DFT results

Mn₂FePdNi₂ (space group P4mm) by BEEF-vdW → N(E) within ~0.2 eV of EF 0.752 states/eV per atom, DOS spin polarization near EF -59.55 %, largest atomic spin magnetic moment 3.713 μB
MnNi₃Ga₂ (space group P3̄m1) by DFT-HSE06 → N(E) within ~0.2 eV of EF 0.422 states/eV per atom, DOS spin polarization near EF -46.91 %, largest atomic spin magnetic moment 4.085 μB
WP₄ (001) surface (space group C2/c), film 5.4 angstroms in thickness by rMS-RPBEl → N(E) within ~0.2 eV of EF 0.550 states/eV per atom
zirconium(IV) telluride (ZrTe₂) (space group C2/m), (010) face, film 5.8 angstroms in thickness by DFT-r2SCAN → N(E) within ~0.2 eV of EF 0.465 states/eV per atom
Ti₃Te₄ (110) surface (space group C2/m), film 3.6 angstroms in thickness by DFT-r2SCAN → N(E) within ~0.2 eV of EF 1.546 states/eV per atom
W₃Al₈ (100) surface (space group C2/m), film 8.9 angstroms in thickness by DFT-r2SCAN → N(E) within ~0.2 eV of EF 0.544 states/eV per atom
Ir2Si (space group Pnma), (100) surface, 5.3 Å film by DFT-r2SCAN (remark: doubtful) → N(E) within ~0.2 eV of EF 0.746 states/eV per atom
BaAg₂GaGe, thin (100)-oriented layer, ≈9-Å-thick layer with the outermost Ag substituted by Cu, indices in the ordered crystal's lattice basis by DFT-HSE06 → N(E) within ~0.2 eV of EF 0.331 states/eV per atom
Zr₂ZnN (space group Cmcm) by DFT-r2SCAN → N(E) within ~0.2 eV of EF 0.449 states/eV per atom
SrPd4Bi2, (001) film, about 11 Å thick (on the ordered crystal's own axes), with Sn for the outermost Bi by DFT-r2SCAN → N(E) within ~0.2 eV of EF 0.527 states/eV per atom
V₄Rh (001) surface (space group C2/m), film 7.9 angstroms in thickness by rev-vdW-DF2 → N(E) within ~0.2 eV of EF 1.168 states/eV per atom
LaAu₃Ge (space group Cm) by DFT-PBEsol → N(E) within ~0.2 eV of EF 0.436 states/eV per atom
MnFe₄Ni₅ (101) surface (space group P4/m), film 8.9 angstroms in thickness by DFT-HSE06 → N(E) within ~0.2 eV of EF 0.228 states/eV per atom, DOS spin polarization near EF -3.75 %, largest atomic spin magnetic moment 4.010 μB
Co₃Al₂Si (110) surface (space group P4/mmm), film 3.9 angstroms in thickness by HISS → N(E) within ~0.2 eV of EF 0.191 states/eV per atom, largest atomic spin magnetic moment 1.788 μB
Sc₄NiCu₂Ga (112̄0) surface (space group R3̄m), film 9.1 angstroms in thickness by DFT-PBEsol → N(E) within ~0.2 eV of EF 0.749 states/eV per atom
NbAu (110) surface (space group P4/mmm), film 6.0 angstroms in thickness by DFT-r2SCAN → N(E) within ~0.2 eV of EF 0.956 states/eV per atom
TiMo₈ (100) surface (space group I4/mmm), film 9.4 angstroms in thickness by r2SCAN+SOC → N(E) within ~0.2 eV of EF 0.751 states/eV per atom
ScRhPtZn (space group F-43m), (110) surface, 4.4 Å film by DFT-PBEsol → N(E) within ~0.2 eV of EF 0.369 states/eV per atom
MgYPdAu (110) surface (space group F4̄3m), film 11.9 angstroms in thickness by optB86b-vdW → N(E) within ~0.2 eV of EF 0.627 states/eV per atom
Sn₂S₂SeTe (space group Pm), freestanding sheet, thickness of 2 layers by v2-sregTM → N(E) within ~0.2 eV of EF 0.096 states/eV per atom
MgSc₂O (112̄0) surface (space group R3m), film 4.8 angstroms in thickness by DFT (LDA) → N(E) within ~0.2 eV of EF 1.209 states/eV per atom
Y₂Sb (100) surface (space group P4/nmm), film 6.6 angstroms in thickness by DFT-PBEsol → N(E) within ~0.2 eV of EF 1.266 states/eV per atom
CaCuAs (space group P6̄m2) by r2SCAN+rVV10 → N(E) within ~0.2 eV of EF 0.240 states/eV per atom, Fermi-surface average of vF 4.083 10⁵ m/s
Mg₅Ga₄Al₄ (100) surface (space group I4/m), film 7.7 angstroms in thickness by DFT-HSE06 (remark: doubtful) → N(E) within ~0.2 eV of EF 0.289 states/eV per atom